Calculations on the ligand transfer Cl* + BBr3 → Br* + BClBr2, which hands Br to a top Hf atom (originally bonded to 4 O and 3 Cl) on chlorinated m-HfO2(-111) with 9.2 Cl/nm² (1.31 nm² cell) with transition-state theory on r2SCAN+rVV10 (remark: this method missed its lab check on barriers; a lower path may exist; includes the strain of a crowded layer) yield a log10 of the reaction rate per free site (s⁻¹) from the gas at 1 Torr and 150 °C of -14.5, a log10 of the reaction rate per free site (s⁻¹) from the gas at 1 Torr and 250 °C of -11.6, a log10 of the reaction rate per free site (s⁻¹) from the gas at 1 Torr and 350 °C of -9.6, a log10 of the unimolecular rate constant in s⁻¹ at 150 °C, adsorbed state to transition state of -6.8, a log10 of the unimolecular rate constant in s⁻¹ at 250 °C, adsorbed state to transition state of -3.2 and a log10 of the unimolecular rate constant in s⁻¹ at 350 °C, adsorbed state to transition state of -0.8.

Calculations on the reaction O-H* + AlMe3 → O-AlMe2* + CH4 (first ligand exchange) on OH-terminated α-Al2O3(0001) with a bridging-OH coverage of 15.3 per nm² (1.37 nm² cell) with transition-state theory on ωB97M-V//r2SCAN+rVV10 (remark: r2SCAN+rVV10 missed its lab check on barriers) yield a log10 of the reaction rate per free site in s⁻¹ from the gas at 1 Torr and 400 °C of 3.9, a log10 of the rate coefficient in s⁻¹ for crossing the barrier out of the adsorbed state at 100 °C of 1.1, a log10 of the rate coefficient in s⁻¹ for crossing the barrier out of the adsorbed state at 200 °C of 3.6, a log10 of the rate coefficient in s⁻¹ for crossing the barrier out of the adsorbed state at 300 °C of 5.1 and a log10 of the rate coefficient in s⁻¹ for crossing the barrier out of the adsorbed state at 400 °C of 6.3.

With transition-state theory on rev-vdW-DF2//r2SCAN+rVV10, we obtain for the etch step (*Si)2(*SiCl)Si• + C2F6(g) → (*Si)2(*SiCl)SiF + CF3(CF2)(g) (the dangling bond taking F from C2F6) on (2×1)-reconstructed Si(100) carrying one Cl on every dimer atom (1.18 nm² cell) (remark: r2SCAN+rVV10 missed its lab check on barriers; semilocal DFT tends to lower or remove radicals' barriers) a log10 of the reaction rate per free site (s⁻¹) from the gas at 1 Torr and 25 °C of -8.5, a log10 of the reaction rate per free site (s⁻¹) from the gas at 1 Torr and 250 °C of -3.8, a log10 of the reaction rate per free site (s⁻¹) from the gas at 1 Torr and 600 °C of -1.1, a log10 of the unimolecular rate constant in s⁻¹ at 25 °C, adsorbed state to transition state of -0.1 and a log10 of the unimolecular rate constant in s⁻¹ at 250 °C, adsorbed state to transition state of 5.5.

Calculations on the etch step (*O)Si(OH)3 + H2O(g) → *OH + Si(OH)4(g) (H2O breaking the last Si-O back bond; once the site has reacted with 2 H2O) on amorphous SiO2 with a surface OH density of 4.1 nm⁻² (at the Si that starts bonded to O at 1.62, O at 1.63, O at 1.63 and O at 1.63 Å, whose 1.63 Å bond breaks, 1.45 nm² cell) with transition-state theory on HSE06-D3(BJ)//r2SCAN+rVV10 with a ωB97M-V cluster correction (remark: r2SCAN+rVV10 missed its lab check on barriers; a higher saddle may lie on the way; one patch of a glass that a learned potential made; one site of one small amorphous model; the surface is metastable, as it has a lower form) yield a log10 of the reaction rate per free site in s⁻¹ from the gas phase at 1 Torr and 25 °C of -16.4, a log10 of the reaction rate per free site in s⁻¹ from the gas phase at 1 Torr and 250 °C of -8.8, a log10 of the reaction rate per free site in s⁻¹ from the gas phase at 1 Torr and 600 °C of -4.6, a common logarithm of the rate coefficient in s⁻¹ for crossing the barrier from the adsorbed state at 25 °C of -15.5, a common logarithm of the rate coefficient in s⁻¹ for crossing the barrier from the adsorbed state at 250 °C of -3.8 and a common logarithm of the rate coefficient in s⁻¹ for crossing the barrier from the adsorbed state at 600 °C of 2.4.

With transition-state theory on r2SCAN+rVV10, we obtain for the etch step CH3Cl(g) → CH3 (on 1 Si) + Cl (on 1 Si) (CH3Cl breaking its C-Cl bond) on bare NiSi(010), in the setting Pnma, whose b is the shortest axis (1.13 nm² cell) (remark: not checked against measurements; a structure isn't fully relaxed; the surface is metastable, as it has a lower form) a log10 of the reaction rate per free site (s⁻¹) from the gas at 1 Torr and 25 °C of -0.9, a log10 of the reaction rate per free site (s⁻¹) from the gas at 1 Torr and 250 °C of 0.4, a log10 of the reaction rate per free site (s⁻¹) from the gas at 1 Torr and 600 °C of 1.4, a log10 of the unimolecular rate constant in s⁻¹ at 25 °C, adsorbed state to transition state of 0.6, a log10 of the unimolecular rate constant in s⁻¹ at 250 °C, adsorbed state to transition state of 5.7 and a log10 of the unimolecular rate constant in s⁻¹ at 600 °C, adsorbed state to transition state of 8.4.

With transition-state theory on HSE06-D3(BJ)//r2SCAN+rVV10, we obtain for the reaction NH3(g) + CH3* → NH2* + CH4(g) (exchange with a surface group; the molecule's H atom bonds to the surface group's C atom, and the rest of the molecule stays on the surface) at a surface Al atom next to N on otherwise clean GaN(10-10) (a neighbouring N bears H, 1.32 nm² cell) (remark: not checked against measurements) a log10 of the reaction rate per free site in s⁻¹ from the gas at 1 Torr and 700 °C of 3.2, a log10 of the reaction rate per free site in s⁻¹ from the gas at 1 Torr and 900 °C of 3.0, a log10 of the reaction rate per free site in s⁻¹ from the gas at 1 Torr and 1100 °C of 2.9, a log10 of the rate coefficient in s⁻¹ for crossing the barrier out of the adsorbed state at 700 °C of 6.4, a log10 of the rate coefficient in s⁻¹ for crossing the barrier out of the adsorbed state at 900 °C of 7.5 and a log10 of the rate coefficient in s⁻¹ for crossing the barrier out of the adsorbed state at 1100 °C of 8.3.

Calculations on the reaction PH3(g) → PH2* + H* (dissociative adsorption; PH2 goes to the Si atom and H to the Ge atom) at the two atoms of one dimer (bare Si and bare Ge) on clean Si(001)-(2×1) surface (2.36 nm² cell) with transition-state theory on rev-vdW-DF2//r2SCAN+rVV10 (remark: r2SCAN+rVV10 missed its lab check on barriers) yield a log10 of the reaction rate per free site in s⁻¹ from the gas at 1 Torr and 400 °C of 4.2, a log10 of the reaction rate per free site in s⁻¹ from the gas at 1 Torr and 600 °C of 3.7, a log10 of the reaction rate per free site in s⁻¹ from the gas at 1 Torr and 800 °C of 3.5, a log10 of the reaction rate per free site in s⁻¹ from the gas at 1 Torr and 1000 °C of 3.4, a log10 of the rate coefficient in s⁻¹ for crossing the barrier out of the adsorbed state at 400 °C of 6.5 and a log10 of the rate coefficient in s⁻¹ for crossing the barrier out of the adsorbed state at 600 °C of 7.9.

Calculations on the reaction SiCl2(g) + Cl* → SiCl3* (insertion in a surface bond) at a surface Ge atom on Ge(110)-Cl surface (1.36 nm² cell) with transition-state theory on ωB97M-V//r2SCAN+rVV10 with a CCSD(T) cluster correction (remark: not checked against measurements; includes the strain of a crowded layer) yield a log10 of the reaction rate per free site in s⁻¹ from the gas at 1 Torr and 300 °C of -2.5, a log10 of the reaction rate per free site in s⁻¹ from the gas at 1 Torr and 400 °C of -1.9, a log10 of the reaction rate per free site in s⁻¹ from the gas at 1 Torr and 500 °C of -1.5, a log10 of the rate coefficient in s⁻¹ for crossing the barrier out of the adsorbed state at 300 °C of 5.0, a log10 of the rate coefficient in s⁻¹ for crossing the barrier out of the adsorbed state at 400 °C of 6.0 and a log10 of the rate coefficient in s⁻¹ for crossing the barrier out of the adsorbed state at 500 °C of 6.7.